With r2SCAN, we obtain for RaOs2O6 (P-1) a cell volume per atom of 13 Å³/atom.
With r2SCAN, we obtain for Mn2Ir3Al2 (I4/mmm) a formation enthalpy of -0.8 eV atom⁻¹.
With r2SCAN+rVV10, we obtain for VSe (R-3m) a formation enthalpy of -1.0 eV atom⁻¹.
With r2SCAN+U, we obtain for Ni₃InIO₈ (R-3m) a largest atomic magnetic moment of 1.68 μB, a saturation magnetization of 0.00 T and an energy by which FM order is favored over the best competing order of -4.4 meV per magnetic atom.
With r2SCAN+U, we obtain for a (213)-oriented surface of zinc-blende MnO (remark: may be polar) a γ_surf of 1.3 J m⁻².
With r2SCAN+U, we obtain for Ni6SiO8 (Fm-3m) a ρ of 5.94 g cm⁻³.
Calculations on Li₂CrNbV₂O₈ (C2/c) with r2SCAN+U yield a shear modulus G of 66 GPa and a modulus of elasticity in tension of 168 GPa.
With r2SCAN, we obtain for BaTa₃Zn₅ (Pmma) a ρ of 9.33 g cm⁻³, an energy relative to competing phases of 79 meV atom⁻¹, a cohesive energy per atom of 3.79 eV atom⁻¹ and a density of states at the Fermi energy of 0.72 per eV per atom.
With r2SCAN, we obtain for CaAl2TaS6 (P2/m) a net magnetic moment μ of 0.0 μ_B/atom.
With r2SCAN, we obtain for ScCo₂Pt (Fmmm) (remark: the magnetic order is undecided) a largest atomic magnetic moment of 2.09 μB, a saturation magnetization of 0.73 T, a magnitude of the spin polarisation P at the Fermi energy of 44 % and an energy by which FM order is favored over the best competing order of 0.0 meV per magnetic atom.
With rev-vdW-DF2, we obtain for PtSnS₃ (R3m) a ρ of 6.56 g cm⁻³, an energy relative to competing phases of 86 meV atom⁻¹ and a density of states at the Fermi energy of 0.19 per eV per atom.
With r2SCAN, we obtain for LaAlZrO₅ (P2₁/c) a cell volume per atom of 14 Å³/atom.
With r2SCAN, we obtain for Cs₃PrN₂ (Cmcm) a cell volume per atom of 62 Å³/atom.
Calculations on La2Mg2Te5 (R-3m) with r2SCAN+rVV10 yield a formation enthalpy of -1.4 eV atom⁻¹.
With r2SCAN+rVV10, we obtain for Cd4AlPTe4 (P3) a calculated bandgap of 0.8 eV.
Calculations on Mo₈O₂₁ (C2) with r2SCAN+U yield a formation enthalpy of -1.9 eV atom⁻¹.
Calculations on BaBiCuF₇ (P2/c) with r2SCAN yield a net magnetic moment μ of 0.0 μ_B/atom.
Calculations on rhombohedral LaAlO₃ (R-3c) with r2SCAN yield a formation enthalpy of -3.6 eV atom⁻¹. As measured, it has a formation enthalpy of -3588 kJ/mol for La2Al2O6, or -3.7185 eV/atom (298 K).
With derived from r2SCAN and from the RPA on the volume (on r2SCAN's orbitals), we obtain for vacancy-ordered double perovskite Cs₂SnCl₆ a contraction due to the RPA correction of 5.1 %.
Calculations on ScSe2 (C2/m) with r2SCAN yield a net magnetic moment μ of 0.0 μ_B/atom.
Calculations on InZrTaN4 (P4122) with r2SCAN yield a ρ of 8.00 g cm⁻³ and a cohesive energy per atom of 6.03 eV atom⁻¹.
With r2SCAN, we obtain for BaGaSe₂ (C2/m) a formation enthalpy of -1.5 eV atom⁻¹.
With r2SCAN+U, we obtain for InV₅O₁₂ (C2/c) a largest atomic magnetic moment of 1.47 μB, a saturation magnetization of 0.00 T and an energy by which FM order is favored over the best competing order of -3 meV per magnetic atom.
Calculations on Au₂Si₃Bi (P1) with r2SCAN yield a formation enthalpy of 0.1 eV atom⁻¹.
With r2SCAN, we obtain for InZr₂SiN₅ (P2/c) a calculated minimum direct band gap of 2.21 eV.
Calculations on a (001)-oriented surface of Cu₃GaIr₄Os₂Ta₂S₁₆ (I-42m) with r2SCAN yield a γ_surf of 0.6 J m⁻².
With r2SCAN+rVV10, we obtain for Cu₂HfRuS₅ (I-4) a net magnetic moment μ of 0.0 μ_B/atom.
With r2SCAN, we obtain for the (001) surface of Cr2AsP (Pmmn) a γ_surf of 1.2 J m⁻².
With r2SCAN, we obtain for ZnGa₂Sb₂Te (Imm2) a ρ of 5.53 g cm⁻³ and an energy relative to competing phases of 34 meV atom⁻¹.
With r2SCAN, we obtain for HfMn₃Co₄ (Im-3m) a largest atomic magnetic moment of 3.28 μB, a saturation magnetization of 1.55 T, a magnitude of the spin polarisation P at the Fermi energy of 71 % and an energy by which FM order is favored over the best competing order of 96 meV per magnetic atom.
Calculations on MgFeCu2 (P1) with r2SCAN (remark: the magnetic order is undecided) yield a largest atomic magnetic moment of 2.93 μB, a saturation magnetization of 0.58 T, a magnitude of the spin polarisation P at the Fermi energy of 24 % and an energy by which FM order is favored over the best competing order of 0.0 meV per magnetic atom.
With r2SCAN, we obtain for CaCoCrWSe₆ (P-31c) a ρ of 5.66 g cm⁻³, an energy relative to competing phases of 198 meV atom⁻¹, a cohesive energy per atom of 4.09 eV atom⁻¹ and a density of states at the Fermi energy of 0.36 per eV per atom.